Computed values

Within r2SCAN+rVV10, an S vacancy with added 2 F near the interface of amorphous SiO2 on monolayer MoS2 (within 1L MoS2, 1.5 Å away from interface no. 1) (remark: one site in one model; the defect moves or rebonds away from this site; includes a wider rearrangement of the stack; not checked against measurements) is found to have a binding energy (positive if bound) relative to 2 separate atoms of interstitial F 0.3 Å into the amorphous SiO2 (Fermi level at mid-gap of monolayer MoS2) of 1.49 eV.